DFT results

monoclinic ZrO2 (P21/c), Nb on Zr's site next to Si on Zr's site, charge +1, atom: Nb with 7 O at 1.93 to 2.26 Å, part of the defect / DFT-r2SCAN / Bader charge of Nb (ground state): 2.84 e